- O migration along the hcp Ru (10-11)[1-210] symmetric tilt GB: r2SCAN (remark: this method missed its lab check) energy change on segregation from the lowest-energy site in bulk Ru (negative if energetically favourable) -0.85 eV